Computed values

α-Ge, N on a lattice site (NGe), at the measured lattice, charge 0, spin 1/2, about C3v symmetry, nucleus: Ge with 4 Ge at 2.44 to 2.49 Å, 2.49 Å from the atom with the most spin, mean of 6 alike by PBEsol on HSE06 geometries (remark: probably depends on the cell's size; sensitive to the k-mesh; rough, as it's sensitive to the k-mesh; the isotropic part lacks core polarization) -> isotropic component of the germanium-73 hyperfine tensor -8.13 MHz, ⁷³Ge anisotropic hf coupling A_aniso (A∥ = A_iso + 2A_aniso) -0.49 MHz
zinc-blende SiGe (F-43m), interstitial Fe, an ordered alloy, charge +1, spin 3/2, about C3v symmetry, nucleus: Ge with 4 Si at 2.38 to 2.40 Å, 4.89 Å from the atom with the most spin by HSE06 (remark: the isotropic part lacks core polarization) -> isotropic component of the germanium-73 hyperfine tensor -2.41 MHz, ⁷³Ge anisotropic hf coupling A_aniso (A∥ = A_iso + 2A_aniso) -0.47 MHz
tetragonal GeO₂, vacancy–vacancy defect pair (VO–VGe), charge -1, spin 1/2, about Cs symmetry, nucleus: Ge with 6 O at 1.78 to 1.95 Å, 3.34 Å from the atom with the most spin, mean of 2 alike by r2SCAN on HSE06 geometries (remark: the isotropic part lacks core polarization) -> isotropic component of the germanium-73 hyperfine tensor 1.95 MHz, ⁷³Ge anisotropic hf coupling A_aniso (A∥ = A_iso + 2A_aniso) -0.07 MHz